DFT results

dissociation of adsorbed Hf(NH3)F4 into adsorbed Hf(NH3)F3 and F on the Hf/N-terminated HfN(100) surface / harmonic transition-state theory on RPBE//rev-vdW-DF2 / log₁₀ of the forward rate constant k_f (s⁻¹) at 200 °C -1.8 / log₁₀ of the forward rate constant k_f (s⁻¹) at 300 °C 0.5 / log₁₀ of the forward rate constant k_f (s⁻¹) at 400 °C 2.1 / lg(k_rev/s⁻¹) at 300 °C, site-normalised, unit coverages 4.6
H abstraction from CH3CH2I* forming CH2CH2I* and H* on Rh(111) functionalized with 1.9 acac per nm², 1.57 nm² cell, acac: acetylacetonate / harmonic transition-state theory on r²SCAN+rVV10//rev-vdW-DF2 (remark: the same calculation in rev-vdW-DF2 missed its lab check on clean surfaces' barriers; the slab's lower magnetic state isn't used) / log₁₀ of the forward rate constant k_f (s⁻¹) at 200 °C 3.9 / log₁₀ of the forward rate constant k_f (s⁻¹) at 300 °C 5.4 / log₁₀ of the forward rate constant k_f (s⁻¹) at 400 °C 6.4
elementary step MoO2(acac)2(ads) → MoO(acac)2(ads) + O(ads) on Al-precovered Mo(321) (5.4 Al per nm²), 1.67 nm² cell, acac: acetylacetonate / harmonic transition-state theory on r²SCAN+rVV10//rev-vdW-DF2 (remark: the same calculation in rev-vdW-DF2 missed its lab check on clean surfaces' barriers; may be too fast, as any rise to the separated fragments isn't counted) / log₁₀ of the forward rate constant k_f (s⁻¹) at 200 °C 0.2 / log₁₀ of the forward rate constant k_f (s⁻¹) at 300 °C 2.8 / log₁₀ of the forward rate constant k_f (s⁻¹) at 400 °C 4.5 / log10 γ at 300 °C, γ = reaction probability per gas-surface collision 0.0
Al(CH3)3I* → Al(CH3)3* + I* on Al/Cu-terminated η2-CuAl(001) (axes b < c < a) / harmonic transition-state theory on optB88-vdW//rev-vdW-DF2 (remark: the same calculation in rev-vdW-DF2 missed its lab check on barriers; only an estimate, as no saddle converged) / log₁₀ of the forward rate constant k_f (s⁻¹) at 200 °C 10.0 / log₁₀ of the forward rate constant k_f (s⁻¹) at 300 °C 10.6 / log₁₀ of the forward rate constant k_f (s⁻¹) at 400 °C 11.1 / lg(k_rev/s⁻¹) at 300 °C, site-normalised, unit coverages 7.6
the reaction Al(CH3CH(CH2)CH3)I* → Al(CH3CH(CH2)CH3)* + I* on Al/Cu-terminated θ-CuAl2(101) / harmonic transition-state theory on RPBE//rev-vdW-DF2 / log₁₀ of the forward rate constant k_f (s⁻¹) at 200 °C 9.3 / log₁₀ of the forward rate constant k_f (s⁻¹) at 300 °C 9.9 / log₁₀ of the forward rate constant k_f (s⁻¹) at 400 °C 10.3 / lg(k_rev/s⁻¹) at 300 °C, site-normalised, unit coverages 7.7
reaction Ru(hfac)2(CO)2* + H* → Ru(hfac)(CO)2* + Hhfac* on Ru(0001) precovered with 5.0 H per nm², 1.59 nm² cell, Hhfac: hexafluoroacetylacetone (enol), hfac: hexafluoroacetylacetonate / harmonic transition-state theory on r²SCAN+rVV10//rev-vdW-DF2 (remark: the same calculation in rev-vdW-DF2 missed its lab check on clean surfaces' barriers; the layer rearranges into a higher form than its reference, and a lower one may exist; the search may have missed a lower arrangement of the layer; DFT didn't follow the whole path; may be too fast, as any rise to the separated fragments isn't counted) / log10 of the site-normalized forward rate constant in s⁻¹ at unit coverages, 200 °C -0.2 / log10 of the site-normalized forward rate constant in s⁻¹ at unit coverages, 300 °C 2.3 / log10 of the site-normalized forward rate constant in s⁻¹ at unit coverages, 400 °C 4.1
CH3C* decomposition to CH3* + C* on Ni/Si-terminated NiSi (010) (axes ordered b < a < c) / harmonic transition-state theory on RPBE//rev-vdW-DF2 (remark: the barrier may be too low, as DFT didn't follow the whole path) / log₁₀ of the forward rate constant k_f (s⁻¹) at 200 °C -1.7 / log₁₀ of the forward rate constant k_f (s⁻¹) at 300 °C 0.9 / log₁₀ of the forward rate constant k_f (s⁻¹) at 400 °C 2.7 / lg(k_rev/s⁻¹) at 300 °C, site-normalised, unit coverages 2.3
reaction Mo((CH3)3CN)2(N(CH3)2)2* → Mo((CH3)3CN)(N(CH3)2)2* + (CH3)3CN* on Si-terminated tetragonal MoSi2(112) precovered with 2.4 N(CH3)2 per nm², cell cross-section 1.65 nm^2 / harmonic transition-state theory on r²SCAN+rVV10//rev-vdW-DF2 (remark: the same calculation in rev-vdW-DF2 missed its lab check on clean surfaces' barriers; the surface itself rearranges; the layer rearranges into a higher form than its reference, and a lower one may exist; may be too fast, as any rise to the separated fragments isn't counted) / log₁₀ of the forward rate constant k_f (s⁻¹) at 200 °C -11.3 / log₁₀ of the forward rate constant k_f (s⁻¹) at 300 °C -7.2 / log₁₀ of the forward rate constant k_f (s⁻¹) at 400 °C -4.3 / log10 of the reactive uptake coefficient at 300 °C, excluding site blocking by the layer -8.5
surface reaction CH2NH2_ads → CHNH2_ads + H_ads on single-crystal Pt(111) / harmonic transition-state theory on r²SCAN+rVV10//rev-vdW-DF2 (remark: the same calculation in rev-vdW-DF2 missed its lab check on barriers) / log₁₀ of the forward rate constant k_f (s⁻¹) at 200 °C 6.3 / log₁₀ of the forward rate constant k_f (s⁻¹) at 300 °C 7.4 / log₁₀ of the forward rate constant k_f (s⁻¹) at 400 °C 8.2 / lg(k_rev/s⁻¹) at 300 °C, site-normalised, unit coverages 5.3
the reaction Ti(N(CH3)2)Cp(NH)* + H* → TiCp(NH)* + HN(CH3)2* on N/Ti-terminated TiN(100) / harmonic transition-state theory on RPBE//rev-vdW-DF2 (remark: the saddle is only one stage's, and another may be higher; DFT didn't follow the whole path) / log10 of the site-normalized forward rate constant in s⁻¹ at unit coverages, 200 °C -2.7 / log10 of the site-normalized forward rate constant in s⁻¹ at unit coverages, 300 °C 0.0 / log10 of the site-normalized forward rate constant in s⁻¹ at unit coverages, 400 °C 2.0 / lg(k_rev/s⁻¹) at 300 °C, site-normalised, unit coverages 2.1
the reaction AlHI* → AlI* + H* on Al-terminated γ-TiAl(110) / harmonic transition-state theory on rev-vdW-DF2 (remark: this method missed its lab check on barriers; no saddle, as the path falls straight to the products) / log₁₀ of the forward rate constant k_f (s⁻¹) at 200 °C 11.3 / log₁₀ of the forward rate constant k_f (s⁻¹) at 300 °C 11.5 / log₁₀ of the forward rate constant k_f (s⁻¹) at 400 °C 11.7 / lg(k_rev/s⁻¹) at 300 °C, site-normalised, unit coverages 6.9
CH3NCH2* fragmentation step giving CH3N* + CH2* on a CoSi2(110) slab with an Co/Si mixed termination / harmonic transition-state theory on r²SCAN+rVV10//rev-vdW-DF2 (remark: the same calculation in rev-vdW-DF2 missed its lab check on barriers) / log₁₀ of the forward rate constant k_f (s⁻¹) at 200 °C 5.8 / log₁₀ of the forward rate constant k_f (s⁻¹) at 300 °C 7.1 / log₁₀ of the forward rate constant k_f (s⁻¹) at 400 °C 8.0 / lg(k_rev/s⁻¹) at 300 °C, site-normalised, unit coverages -1.8 / log10 γ at 300 °C, γ = reaction probability per gas-surface collision 0.0
reaction ScCp3* → Sc(cyclo[CCHCHCHCH])Cp2* + H* on Sc/Si-terminated ScSi(010) (axes c < a < b) / harmonic transition-state theory on optB88-vdW//rev-vdW-DF2 (remark: the same calculation in rev-vdW-DF2 missed its lab check on barriers; an adsorbate's ring lies on the surface, and has nearly left its metal) / log₁₀ of the forward rate constant k_f (s⁻¹) at 200 °C 10.1 / log₁₀ of the forward rate constant k_f (s⁻¹) at 300 °C 10.6 / log₁₀ of the forward rate constant k_f (s⁻¹) at 400 °C 10.9 / lg(k_rev/s⁻¹) at 300 °C, site-normalised, unit coverages 2.5
Ir(acac)(CO)2* → Ir(acac)(CO)* + CO* on Ir(111) with 7.4 O per nm² preadsorbed, 1.61 nm² cell, acac: acetylacetonate / harmonic transition-state theory on optB88-vdW//rev-vdW-DF2 (remark: the same calculation in rev-vdW-DF2 missed its lab check on clean surfaces' barriers; may be too fast, as any rise to the separated fragments isn't counted) / log₁₀ of the forward rate constant k_f (s⁻¹) at 200 °C 7.3 / log₁₀ of the forward rate constant k_f (s⁻¹) at 300 °C 8.2 / log₁₀ of the forward rate constant k_f (s⁻¹) at 400 °C 8.9 / log10 of the reactive uptake coefficient at 300 °C, excluding site blocking by the layer 0.0
Ni(tmeda)Cl2(ads) + Al(CH3)2Cl(ads) → Ni(tmeda)Cl(ads) + Al(CH3)2Cl2(ads) on Ni2Al3(10-11) with Al termination, tmeda: tetramethylethylenediamine / harmonic transition-state theory on RPBE//rev-vdW-DF2 (remark: only an estimate, as no saddle converged; further bonds break past the saddle) / log10 of the site-normalized forward rate constant in s⁻¹ at unit coverages, 200 °C 5.9 / log10 of the site-normalized forward rate constant in s⁻¹ at unit coverages, 300 °C 7.0 / log10 of the site-normalized forward rate constant in s⁻¹ at unit coverages, 400 °C 7.9 / lg(k_rev/s⁻¹) at 300 °C, site-normalised, unit coverages 1.1
the reaction Al(iPr-amd)I* → Al(iPr-amd)* + I* on Al-terminated NiAl(100), iPr-amd: N,N'-diisopropylacetamidinate / harmonic transition-state theory on optB88-vdW//rev-vdW-DF2 (remark: the same calculation in rev-vdW-DF2 missed its lab check on barriers; the barrier may be far too high, as the top wasn't joined to the reactant; no saddle, as the path falls straight to the products) / log₁₀ of the forward rate constant k_f (s⁻¹) at 200 °C 8.6 / log₁₀ of the forward rate constant k_f (s⁻¹) at 300 °C 9.3 / log₁₀ of the forward rate constant k_f (s⁻¹) at 400 °C 9.8 / lg(k_rev/s⁻¹) at 300 °C, site-normalised, unit coverages 7.6